Calculated properties

Compound & Case & Theory & Remark & Result \\
\hline
OH-terminated amorphous SiO$_{2}$ (4.1 OH nm⁻²) & reaction Ru(tmm)(CO)3 → Ru(tmm)(CO)2* + CO (Ru(tmm)(CO)3 = tricarbonyl(trimethylenemethane)ruthenium) at a full inhibitor layer of acetic acid (bound by AcOH + OH* → C2H3O2* + H2O; 3.4 per nm²), less one molecule per cell,, 1.45 nm² cell, gas at 10 Pa & transition-state theory on HSE06-D3(BJ)//r2SCAN+rVV10 & not checked against measurements; one patch of a glass that a learned potential made; the slab has a lower form; with estimated vibrations & log10[k(250 °C)/s⁻¹] for the adsorbed precursor state reacting -5.1 \\
hydroxylated monoclinic HfO2(-111), with 2.3 terminal OH and 2.3 bridging OH per nm² & reaction SiMe3(NMe2) → SiMe3* + NMe2* (with further changes of bonds; SiMe3(NMe2) = (dimethylamino)trimethylsilane), 1.31 nm² cell, gas at 10 Pa & transition-state theory on ωB97M-V//r2SCAN+rVV10 & r2SCAN+rVV10 missed its lab check on sticking probabilities; a lower path may exist; with estimated vibrations & log10[k(250 °C)/s⁻¹] for the adsorbed precursor state reacting 0.9 \\
amorphous Si$_{3}$N$_{4}$, surface groups: 4.3 NH$_{2}$/nm² + 4.3 NH/nm² & reaction [C6H4N3]* + HfCp(NMe2)3 → NMe2* + [C6H4N3]Hf(C5H5)(NMe2)2 (HfCp(NMe2)3 = (cyclopentadienyl)tris(dimethylamido)hafnium) at a full inhibitor layer of benzotriazole (bound by benzotriazole + NH2* → C6H4N3* + NH3; 3.4 per nm²), less one molecule per cell,, 1.16 nm² cell, gas at 10 Pa & transition-state theory on ωB97M-V//r2SCAN+rVV10 & not checked against measurements; its edge-sharing tetrahedra may be unusually reactive; one patch of a glass that a learned potential made; the slab has a lower form; with estimated vibrations & log10[k(250 °C)/s⁻¹] for the adsorbed precursor state reacting -13.6 \\
OH-terminated amorphous Al$_{2}$O$_{3}$ (7.2 OH nm⁻²) & reaction O-[C3H9Si]* + MoO2Cl2 → O-MoO2Cl* + [C3H9Si]Cl at a full inhibitor layer of hexamethyldisilazane (bound by SiMe3(NHSiMe3) + H* → SiC3H9* + SiC3H11N; 2.7 per nm²), less one molecule per cell,, 1.11 nm² cell, gas at 10 Pa & transition-state theory on optB88-vdW//r2SCAN+rVV10 & not checked against measurements; one patch of a glass that a learned potential made; the slab has a lower form; with estimated vibrations & log10[k(400 °C)/s⁻¹] for the adsorbed precursor state reacting 1.6 \\
bare (100) face of TiN & reaction NMe3 → C3H8N* + H* (by C-H scission, with the H going to the surface's N; NMe3 = trimethylamine), 1.16 nm² cell, gas at 10 Pa & transition-state theory on optB88-vdW//r2SCAN+rVV10 & r2SCAN+rVV10 missed its lab check on sticking probabilities; with estimated vibrations & log10[k(250 °C)/s⁻¹] for the adsorbed precursor state reacting -0.7 \\
bare Ru(0001) & reaction [C5H6O2]H* + Ru(EtCp)(NC4H4) → [C5H6O2]Ru(NC4H4)* + EtCpH (Ru(EtCp)(NC4H4) = (ethylcyclopentadienyl)(pyrrolyl)ruthenium) at a full inhibitor layer of acetylacetone (enol) (bound by Hacac → C5H7O2* + ½ H2; 2.5 per nm²), 1.57 nm² cell, gas at 10 Pa & transition-state theory on optB88-vdW//r2SCAN+rVV10 & not checked against measurements; from a constrained structure, not a true saddle; with estimated vibrations & log10[k(250 °C)/s⁻¹] for the adsorbed precursor state reacting -22.6 \\